Simulation summary

- a-InGaZnO4 (low density, 4.75 g/cc), O atom (neighbours Ga at 1.85 Å (which has 3 O), Ga at 1.88 Å (4 O), In at 2.16 Å (5 O); 3.07 Å from the defect) at an O vacancy (charge +1; the missing O was bonded to 1 In and 2 Ga; nearest metals Ga at 1.9 Å, In at 2.2 Å, Ga at 2.6 Å, Zn at 3.2 Å and Zn at 3.3 Å): DFT (r2SCAN) (remark: a learned potential made the glass; this form is never the stable one in HSE06) net s spin on the atom (in its PAW sphere) 0.007 electrons, net p spin on the atom (in its PAW sphere) 0.041 electrons
- amorphous In-Ga-Zn oxide (In:Ga:Zn = 1:3:6), O atom (neighbours Ga at 1.85 Å (which has 4 O), Ga at 1.85 Å (3 O), In at 2.19 Å (4 O); 2.29 Å from the defect) at an O vacancy holding one H (charge 0; as H on metal; the missing O was bonded to 2 In, 1 Ga and 1 Zn; nearest metals In at 1.9 Å, Zn at 2.0 Å, Ga at 2.6 Å, In at 2.6 Å and Zn at 3.0 Å): LAK on r2SCAN geometries (remark: a learned potential made the glass; this form is never the stable one in HSE06) net s spin on the atom (in its PAW sphere) 0.005 electrons, net p spin on the atom (in its PAW sphere) 0.046 electrons
- a-In-Ga-O (cation ratio In:Ga = 1:5), Ga atom (neighbours O at 1.88, 1.92, 1.93, 1.96 and 2.04 Å; nearest metal Ga at 2.87 Å; 5.18 Å from the defect) at interstitial H (charge 0; as a hydroxyl; nearest metals Ga at 2.1 Å, Ga at 2.4 Å, In at 2.7 Å, Ga at 2.7 Å and Ga at 3.3 Å): LAK on r2SCAN geometries (remark: a learned potential made the glass; this form is never the stable one in HSE06) net s spin on the atom (in its PAW sphere) 0.004 electrons, net p spin on the atom (in its PAW sphere) 0.003 electrons, net d spin on the atom (in its PAW sphere) 0.001 electrons